Computed values

AuCu3 (No. 25) / DFT-PBEsol / formation energy: 0.01 eV/atom [experiment: AuCu3 (phase not stated): formation enthalpy = -6.84 kcal/mol (298.15 K)]
CaCdCu4O6 (No. 25) / DFT-PBEsol / formation energy: -1.06 eV/atom
TiNbMoCu5 (No. 123) / hybrid DFT (HSE06) / formation energy: 0.13 eV/atom
Y2SH4 (No. 166) / DFT-PBEsol / formation energy: -1.12 eV/atom
Sr2ZnNAs (P21/m) / PET-OMat-S (machine-learned potential) / formation energy: -0.83 eV/atom
AgBO2 (No. 15) / r2SCAN+rVV10 / formation energy: -1.62 eV/atom
In3B2As5 (Imm2) / TPSS (remark: doubtful: it includes the strain energy of another functional's geometry) / formation energy: 0.09 eV/atom
K2PtSb2 (Cmcm) / DFT-PBEsol / formation energy: -0.44 eV/atom
FrAgCuPo2 (No. 119) / DFT-PBEsol / formation energy: -0.18 eV/atom
Nb3Pd2 (No. 139) / r2SCAN+rVV10 / formation energy: -0.27 eV/atom
Mg2Cd2Se3S (No. 44) / hybrid DFT (HSE06) / formation energy: -1.01 eV/atom
Ga4AlP5 (No. 44) / DFT (LDA) / formation energy: -0.47 eV/atom
Cs3RbTeHI (No. 107) / DFT-PBEsol / formation energy: -0.96 eV/atom
CaO (No. 63) / PBEsol+D3(BJ) / formation energy: -3.21 eV/atom [experiment: CaO (rock-salt, Fm-3m): formation enthalpy = -151.9 kcal/mol, or -3.294 eV/atom (298 K)]
Ti3Si (Pm-3m) / PET-OMat-S (machine-learned potential) / formation energy: -0.45 eV/atom
Ga4AsSb3 (No. 156) / vdW-DF-cx (remark: doubtful: it includes the strain energy of another functional's geometry) / formation energy: -0.12 eV/atom
ZrTiSi2O8 (No. 21) / hybrid DFT (HSE06) (remark: doubtful: it includes the strain energy of another functional's geometry) / formation energy: -2.97 eV/atom
EuMg6In2 (P4/mmm) / hybrid DFT (HSE06) / formation energy: -0.17 eV/atom
Ti2PtPdCu2Al2 (No. 115) / DFT (r2SCAN) / formation energy: -0.67 eV/atom
Mg3Ir2RhSi3 (No. 189) / PET-OMAD-S (machine-learned potential) / formation energy: -0.55 eV/atom
Hf3CN2 (I4/mmm) / PET-OMAD-S (machine-learned potential) / formation energy: -1.69 eV/atom
Al4Ga2N3P3 (No. 8) / DFT (r2SCAN) (remark: doubtful: it includes the strain energy of another functional's geometry) / formation energy: -0.63 eV/atom
Cd4HgSeTe4 (No. 44) / DFT (r2SCAN) / formation energy: -0.51 eV/atom
TaIr (No. 63) / DFT-PBEsol / formation energy: -0.56 eV/atom